DFT results

When the HfSi(210) surface step from Si3H8* + Br* to SiH3SiH2SiH2* + HBr* (reaction on the Si-terminated slab, bulk cell b < c < a) is calculated with harmonic transition-state theory on r2SCAN+rVV10//rev-vdW-DF2 (remark: the same calculation in rev-vdW-DF2 missed its lab check on barriers; an adsorbate has partly split; close to its periodic image, so may depend on the cell's size; a much lower path may exist; the path's real top is probably higher; only an estimate, as no saddle converged), the log10 k_fwd (s⁻¹ per site, unit coverages) at 200 °C is -15.2, the log10 k_fwd (s⁻¹ per site, unit coverages) at 300 °C is -10.0, the log10 k_fwd (s⁻¹ per site, unit coverages) at 400 °C is -6.3 and the log₁₀(k_−1/s⁻¹), reverse step, per site with θ = 1 for each reacting adsorbate, T = 300 °C is 0.8. When the elementary step Si3H8* → SiH3SiHSiH3* + H* on the Si termination of Mo3Si(110) at 8.9 nm⁻² Cl precoverage (in-plane cell area 1.35 nm²) is calculated with rev-vdW-DF2 (remark: this method missed its lab check on clean surfaces' barriers; the saddle has no imaginary mode on a rigid slab; the layer rearranges into a higher form than its reference, and a lower one may exist; the barrier may be too low, as DFT didn't follow the whole path; the saddle is mainly another motion than the bond's breaking; it binds differently on the clean surface), the ΔETS relative to the clean surface (gas-phase reference for both) is 3.51 eV. When a Ga atom (bonded to 4 O; 3.50 Å from the defect) at an O vacancy (charge +2; the missing O was bonded to 1 Ga and 3 Zn; nearest metals Zn at 2.0 Å, Zn at 2.1 Å, Zn at 2.1 Å, Ga at 2.5 Å and Zn at 3.2 Å) in amorphous oxide with a metal composition of In:Ga:Zn = 1:3:6 is calculated with DFT-r2SCAN (remark: such values missed their lab check; a learned potential made the glass), the ⁷¹Ga QCC (C_Q) is 13.4 MHz and the electric field gradient asymmetry parameter is 0.56. We ran DFT-r2SCAN on an added Mo atom in a-ZrO2 (charge state +2, averaged over the lowest-energy site in each cell) (remark: a learned potential made the glass; charge or spin leaves the guest in some cells) and found that its QB(Mo) is 1.72 e and its total magnetization is 2 μB.